Simulation summary

r²SCAN predicts that the NbSi2Zr2 (301) surface [P4/mbm, No. 127] has a γ_surf of 2.4 J/m^2.
r²SCAN predicts that CNbV2 [Cmmm, No. 65] has a net magnetic moment μ of 0.0 μ_B/atom.
r²SCAN, from the optical spectrum predicts that C3TaZr2 [Immm, No. 71] has an ω_p,intra of 5.54 eV.
derived from AMSET without the carriers' screening of phonons (r²SCAN's bands fitted to HSE06's, with spin-orbit coupling), and from the phonons' Boltzmann equation (r²SCAN+rVV10) gives bismuth sulfide (Bi2S3) [Pnma, No. 62] a maximum p-type thermoelectric figure of merit at 600 K (κ_L scaled from 300 K) of 0.359.